DFT results

crystal	theory	result
⅓ Cl + ⅓ F + ⅓ H on diamond (111) at +2% strain	PBEsol	energy change upon grafting 0.816 eV per site
Si(111) with mixed As/CH<sub>3</sub>/Sb termination (1/3 ML each) under +1.4% strain	PBEsol	energy change upon grafting -0.312 eV per site
fluorine on the Si(111) surface strained by +1.2%	PBEsol	energy change upon grafting -0.802 eV per site
phosphorus on the Ge(111) surface strained by +0.5%	VASP (PBE)	energy change upon grafting 0.844 eV per site; IP 5.32 eV; electron affinity 5.26 eV
(2/3 NC + 1/3 P)/3C-SiC(111) (C face)	PBEsol	energy change upon grafting 0.650 eV per site
Br on the Si face of 3C-SiC(111) at −1.4% strain	PBEsol	energy change upon grafting 0.269 eV per site